DFT results

We ran HSEsol on a two-dimensional crystal of orthorhombic Sc2S2BrI (Pmm2) (1 layer) and found that its computed smallest valence-to-conduction band gap at the same k-point is 2.855 eV.

We ran HISS+SOC on a (0 1 0)-oriented orthorhombic In4AlP2Sb3 surface (Imm2) (8.8 Å film) and found that its computed smallest valence-to-conduction band gap at the same k-point is 1.205 eV.

When hexagonal BaCaS2 (P63/mmc) is calculated with r²SCAN, the computed smallest valence-to-conduction band gap at the same k-point is 3.039 eV.

We ran HISS on trigonal CdZn3Se2Te2 (P3m1) and found that its computed smallest valence-to-conduction band gap at the same k-point is 1.175 eV and its hole conductivity effective mass (directional harmonic mean) is 0.342 mₑ.